Computed values

Compound  Case  Method  Result
the gas-phase silylation MoBr4 + SiH2Cl2 → Mo(SiHCl2)Br3 + HBr  -  ωB97X-D3(BJ)  distance between the newly bonded H and Br atoms in the second product 1.42 Å; Mayer bond order of the second product's new hydrogen–bromine bond 0.99
the transition state of the gas-phase protolysis W(OH)3Br2 + H2O → W(OH)4Br + HBr  doublet path, step 2 of 2  ωB97X-D3(BJ)  distance between the H and Br atoms that become bonded in the reaction 1.57 Å; Mayer bond order of the H–Br bond formed in the reaction 0.72
pre-reactive complex for the protonolysis reaction W(CH3O)Br4 + CH3OH → W(CH3O)2Br3 + HBr in the gas phase  doublet  ωB97X-D3(BJ)  distance between the H and Br atoms that become bonded in the reaction 2.51 Å; Mayer bond order of the H–Br bond formed in the reaction 0.03